DFT results

## cubic Ge$_5$C$_3$ in P-43m
PBE results
cell length a: 4.917 Å
mass density: 5.575 g/cm³
nearest-neighbor distance averaged over all atoms: 2.107 Å
shortest Ge–X distance (X in the first shell): 2.081 Å
maximum distance from Ge to its first-shell neighbors: 2.291 Å

## monoclinic Sr$_6$Ru$_2$ZnO$_{12}$ in C2/m, biaxially strained by -1.2% in the (001) plane
PBEsol results
cell length a: 16.23 Å
b lattice parameter: 5.408 Å
cell length c: 6.927 Å
mass density: 5.845 g/cm³
nearest-neighbor distance averaged over all atoms: 2.098 Å
shortest Sr–X distance (X in the first shell): 2.378 Å

## monoclinic NaFeO$_2$ in C2/m, biaxially strained by -0.75% in the (001) plane
PBE results
cell length a: 5.334 Å
b lattice parameter: 2.990 Å
cell length c: 5.679 Å
mass density: 4.286 g/cm³
nearest-neighbor distance averaged over all atoms: 2.121 Å
shortest O–X distance (X in the first shell): 2.035 Å
measured: unstrained NaFeO2 (phase not stated): density 4.05 g/cm³

## rhombohedral CoPd in R-3m, +1% uniaxial deformation along [0001]
PBEsol results
cell length a: 2.631 Å
cell length c: 12.81 Å
mass density: 10.72 g/cm³
nearest-neighbor distance averaged over all atoms: 2.620 Å
shortest Pd–X distance (X in the first shell): 2.620 Å
maximum distance from Pd to its first-shell neighbors: 2.631 Å